Q: What does r2SCAN+rVV10 give for K2SrCdSb2 (Pmc21)?
A: The B/G is 1.67, the v_l is 3.35 km/s, the transverse sound velocity is 1.93 km/s, the average elastic wave velocity v_m is 2.15 km/s, the Debye temperature is 199 K and the κ_min is 0.39 W/mK.

Q: What does r2SCAN+rVV10 give for C10H9BrCuNS (P-1)?
A: The B/G is 2.58, the v_l is 2.94 km/s, the transverse sound velocity is 1.49 km/s, the average elastic wave velocity v_m is 1.67 km/s, the Debye temperature is 223 K and the κ_min is 0.66 W/mK.